DFT results

Compound & Symmetry & Case & Functional & Remark & Result \\
\hline
PtNiGeSi(010) surface & P21/m & 5.4 Å slab & PET-OMat-S (machine-learned potential) & - & E_surf 1.3 J/m2 \\
InAl2BP4(11-20) surface & P3m1 & 5.6 Å slab & r²SCAN & - & E_surf 0.6 J/m2 \\
Sn3PbSe4 & Pm-3m & - & GGA-PBEsol & - & atomic volume 27 Å³/atom \\
Ga3PAsSb(11-20) surface & P3m1 & 4.1 Å slab & GGA-PBE & - & ionisation energy 5.1 eV \\
In3AlP3Sb & Cm & - & GGA-PBEsol & - & length of lattice vector a 7.241 Å; unit-cell parameter b 4.193 Å; unit-cell parameter c 14.00 Å; theoretical density 4.649 g/cm3; mean nearest-neighbor separation 2.512 Å; mean nearest-neighbour (NN) distance of indium for a coordination number of 4 2.615 Å \\
Ba2LaTaO6 & R-3 & neutral barium vacancy, simulation box of 30 atoms & r2SCAN+D3(BJ) & - & total magnetic moment per cell 2 μ_B; largest on-site spin moment 0.268 μ_B \\
GeSi7 & Pm & neutral silicon vacancy (site 5 of 7), simulation box of 32 atoms & PBEsol0 & doubtful & computed energy separation between the highest filled and lowest empty states 0.000 eV; total magnetic moment per cell 0.248 μ_B; largest on-site spin moment 0.014 μ_B \\
Ga7Te10 & R32 & neutral tellurium vacancy (site 3 of 5), tellurium-rich, 34 atoms/cell & MACE-MPA-0+D3(BJ) (machine-learned potential) & - & formation energy E_f 1.7 eV \\